With DFT (LDA), we obtain for SnInAg6 (Pmm2, #25) (+1% biaxial strain in the (100) plane) a V/N of 18.2 Å³ per atom.
Calculations on ordered Sn0.5Ge0.5 (P63/mmc, #194) with SevenNet-l3i5 (machine-learned potential) yield a V/N of 25.1 Å³ per atom.
With DFT-PBEsol, we obtain for BiAlCa2O6 (Fm-3m, #225) (at 6 GPa) a V/N of 11.6 Å³ per atom.
Calculations on Ti2CN (P4/mmm) (+2% biaxial strain in the (001) plane) with GFN1-xTB (tight binding) yield a V/N of 9.7 Å³ per atom.
Calculations on SnSb2O6 (R3) (R3 order with 50% unlike pairs) with SevenNet-0 (machine-learned potential) yield a V/N of 15.4 Å³ per atom.
Calculations on Zn2In2O5 (P63/mmc) with MACE-MPA-0 (machine-learned potential) yield a V/N of 13.5 Å³ per atom.
Calculations on TiNbRu4IrAl3 (Amm2) (-1.5% biaxial strain in the (100) plane) with DFT-r2SCAN yield a V/N of 13.9 Å³ per atom.
Calculations on SnSi5Ge6 (P3m1, #156) (+3% biaxial strain in the (0001) plane) with DFT-r2SCAN yield a V/N of 23.7 Å³ per atom.